rutile-type TiO2 with 1 substitutional La on the Ti sublattice and 1 interstitial H per 16-formula-unit cell (lowest-energy configuration found, relaxed to zero stress, space group P1, parent rutile axes with a ≤ b) was studied in r2SCAN+rVV10 (remark: this method missed its lab check; the rutile cell is partly reconstructed; the rutile cell can't hold a distortion that may lower it; the cell is polar, so this may be a frozen ferroelectric's response; undoped rutile TiO2 comes out much too soft), where its soft-mode frequency along a equals 111 cm-1, its soft-mode frequency along b equals 49 cm-1, its soft-mode frequency along c equals 68 cm-1, its soft-mode share of the ionic permittivity along a equals 0.18, its soft-mode share of the ionic permittivity along b equals 0.30 and its soft-mode share of the ionic permittivity along c equals 0.23.
adsorbed NO on an isolated S-deficient MoS2 monolayer, one out of every 16 upper-face S atoms being absent (adsorbed as the whole molecule, 0.72 per square nanometre) was studied in r2SCAN+rVV10, where its net Bader charge on the adsorbate equals -0.87 e, its vacuum level shift on adsorption equals 0.14 eV and its magnitude of the adsorbate's Hirshfeld spin moment equals 0.58 μB.